First-principles data

Within GGA-PBEsol, Pd<sub>4</sub>PtTe (space group C2/m) (remark: doubtful: the cell and its end members may not have kept one structure) is found to have an alloy formation enthalpy from the C2/m parent compounds Pd<sub>5</sub>Te and Pt<sub>5</sub>Te of -10.91 meV atom⁻¹.